DFT results

compound & functional & remark & result \\
\hline
WS$_2$ doped to 10^20.5 cm⁻³ with niobium and grown at 1100 °C with the anion chemical potential a fraction 0.77 of the way from the anion-poor to the anion-rich limit & HSE06 defect energies with mass action & an upper limit & log10(compensating charge concentration [cm^-3]) 12 \\
CuGaO$_2$:Mg (N_Mg = 10^19.6 cm⁻³, T$_{growth}$ = 350 °C, anion share = 0.6, Cu share = 1) & our DFT code (r²SCAN) & an upper limit & log10(compensating charge concentration [cm^-3]) 12 \\
Ga-doped Ge (10^20.42 cm⁻³) grown at 700 °C & VASP (PBEsol) & an upper limit & log10(compensating charge concentration [cm^-3]) 12 \\
BAs, doped with 10^18.75 cm⁻³ Be, grown at 900 °C with anion share 1 & HSE (25% exact exchange, 33% in cubic BN) defect energies in mass action & an upper limit & log10(compensating charge concentration [cm^-3]) 12 \\
CuI doped to 10^15 cm⁻³ with zinc and grown at 200 °C with the anion chemical potential a fraction 0.85 of the way from the anion-poor to the anion-rich limit & HSE (33% exact exchange) defect energies in mass action & an upper limit & log10(compensating charge concentration [cm^-3]) 12 \\
GaAs, doped with 10^17.8 cm⁻³ Be, grown at 600 °C with anion share 0.6 & our DFT code (r²SCAN) & an upper limit & log10(compensating charge concentration [cm^-3]) 12 \\
MoS2 with 15% WS2, doped with 10^17.85 cm⁻³ P, grown at 650 °C with anion share 0.62 & VASP (PBEsol with hybrid band edges) & an upper limit & log10(compensating charge concentration [cm^-3]) 12 \\
AlN grown in a hydrogen ambient (10^−1 bar, 1400 °C, anion share 1) with Mg at a doping level of 10^17.85 cm⁻³ and given a post-growth anneal at 800 °C & our DFT code (r²SCAN) & hydrogen from H2 or its compound with the anion, whichever gives it the lower chemical potential; an upper limit & log10(compensating charge concentration [cm^-3]) 12 \\
GaAs–AlAs alloy (40% AlAs) with carbon doping of 10^16.1 cm⁻³, grown at 500 °C (anion share 0.2, hydrogen pressure 10^−1 bar) and post-annealed at 400 °C & our DFT code (r²SCAN) & an upper limit & log10(compensating charge concentration [cm^-3]) 12 \\
1700 °C-grown diamond (C) B-doped to 10^20.1 cm⁻³ & VASP (PBEsol with hybrid band edges) & an upper limit & log10(compensating charge concentration [cm^-3]) 12 \\
WSe$_2$ doped to 10^20.55 cm⁻³ with niobium and grown at 900 °C with the anion chemical potential a fraction 0.5 of the way from the anion-poor to the anion-rich limit & HSE06 defect energies with mass action & an upper limit & log10(compensating charge concentration [cm^-3]) 12 \\
SnS, doped with 10^19.7 cm⁻³ Na, grown at 280 °C with anion share 1 & VASP (PBEsol) & an upper limit & log10(compensating charge concentration [cm^-3]) 12 \\
25% BP-alloyed BAs:Si (N_Si = 10^17.5 cm⁻³, T$_{growth}$ = 900 °C, anion share = 0) & our DFT code (r²SCAN) & an upper limit & log10(compensating charge concentration [cm^-3]) 12 \\
(Mg, Ag)-codoped CuAlO$_2$ (10^15.7 and 10^16 cm⁻³, respectively) grown with copper share 0.9 and anion share 0.2 at 688 °C & VASP (PBEsol with hybrid band edges) & an upper limit & log10(compensating charge concentration [cm^-3]) 12 \\
GaSb–GaAs alloy (25% GaAs) doped with Zn to 10^19.35 cm⁻³, grown at 400 °C, anion share 0.5 and a hydrogen partial pressure of 10^−4 bar, with a post-growth anneal at 350 °C & our DFT code (r²SCAN) & an upper limit & log10(compensating charge concentration [cm^-3]) 12 \\
MoTe$_2$ doped to 10^18.5 cm⁻³ with niobium and grown at 800 °C with the anion chemical potential a fraction 0.3 of the way from the anion-poor to the anion-rich limit & VASP (PBEsol) & an upper limit & log10(compensating charge concentration [cm^-3]) 12 \\
SnSe grown in a hydrogen ambient (10^0 bar, 300 °C, anion share 1) with Ag at a doping level of 10^15.6 cm⁻³ and given a post-growth anneal at 250 °C & VASP (PBEsol with hybrid band edges) & an upper limit & log10(compensating charge concentration [cm^-3]) 12 \\
4H-SiC, doped with 10^17.4 cm⁻³ Al, grown at 1200 °C with anion share 1 & VASP (PBEsol with hybrid band edges) & an upper limit & log10(compensating charge concentration [cm^-3]) 12 \\
32% AlAs-alloyed GaAs:Be (N_Be = 10^18.5 cm⁻³, T$_{growth}$ = 600 °C, anion share = 0.5) & our DFT code (r²SCAN) & an upper limit & log10(compensating charge concentration [cm^-3]) 12 \\
Si with 45% Ge, doped with 10^19.87 cm⁻³ B, grown at 900 °C with 10^0 bar of hydrogen, annealed at 625 °C & HSE (25% exact exchange in Si, 33% in Ge) defect energies in mass action & an upper limit & log10(compensating charge concentration [cm^-3]) 12 \\
40% GaP-alloyed GaAs:Be (N_Be = 10^16.87 cm⁻³, T$_{growth}$ = 720 °C, anion share = 0.4) & our DFT code (r²SCAN) & an upper limit & log10(compensating charge concentration [cm^-3]) 12 \\
GaSb, doped with 10^18.16 cm⁻³ Zn, grown at 400 °C with anion share 0.7 & VASP (PBEsol) & an upper limit & log10(compensating charge concentration [cm^-3]) 12 \\
GaSe doped to 10^16 cm⁻³ with zinc and grown at 450 °C with the anion chemical potential a fraction 0.9 of the way from the anion-poor to the anion-rich limit & HSE06 defect energies in mass-action equilibrium & an upper limit & log10(compensating charge concentration [cm^-3]) 12 \\
GaAs grown in a hydrogen ambient (10^−3 bar, 400 °C, anion share 0.45) with Zn at a doping level of 10^19.3 cm⁻³ and given a post-growth anneal at 350 °C & VASP (PBEsol) & an upper limit & log10(compensating charge concentration [cm^-3]) 12 \\
GaAs, doped with 10^19.6 cm⁻³ Zn, grown at 475 °C with anion share 0.5 and 10^−1 bar of hydrogen, annealed at 475 °C & our DFT code (r²SCAN) & an upper limit & log10(compensating charge concentration [cm^-3]) 12 \\
MoSe2, doped with 10^20.3 cm⁻³ Nb, grown at 700 °C with anion share 0.85 & our DFT code (r²SCAN) & an upper limit & log10(compensating charge concentration [cm^-3]) 12 \\
WSe$_2$ grown in a hydrogen ambient (10^−3.5 bar, 900 °C, anion share 0.3) with As at a doping level of 10^17.1 cm⁻³ and given a post-growth anneal at 425 °C & VASP (PBEsol with hybrid band edges) & an upper limit & log10(compensating charge concentration [cm^-3]) 12 \\
Ga-doped Si (10^19.25 cm⁻³) grown at 900 °C & HSE (25% exact exchange in Si, 33% in Ge) defect energies with mass action & an upper limit & log10(compensating charge concentration [cm^-3]) 12 \\
GaAs, doped with 10^16.4 cm⁻³ Ge, grown at 550 °C with anion share 0.8 and 10^−3.5 bar of hydrogen, annealed at 350 °C & VASP (PBEsol with hybrid band edges) & - & log10(compensating charge concentration [cm^-3]) 16.1; supersaturation (μ − μ$_{sat}$) -0.462 eV \\
MgTe–ZnTe alloy (10% ZnTe) doped with N to 10^15.6 cm⁻³, grown at 600 °C, anion share 0.7 and a hydrogen partial pressure of 10^0 bar, with a post-growth anneal at 600 °C & our DFT code (r²SCAN) & an upper limit & log10(compensating charge concentration [cm^-3]) 12 \\
MoS$_2$–WS$_2$ alloy (30% WS$_2$) doped with Nb to 10^20.7 cm⁻³, grown at 1100 °C, anion share 0.75 and a hydrogen partial pressure of 10^−4 bar, with a post-growth anneal at 675 °C & our DFT code (r²SCAN) & hydrogen from H2 or its compound with the anion, whichever gives it the lower chemical potential; an upper limit & log10(compensating charge concentration [cm^-3]) 12 \\
CuAlS2, doped with 10^15 cm⁻³ Mg, grown at 350 °C with anion share 1 and copper share 0.86 & VASP (PBEsol with hybrid band edges) & - & log10(compensating charge concentration [cm^-3]) 15.41; supersaturation (μ − μ$_{sat}$) -0.539 eV \\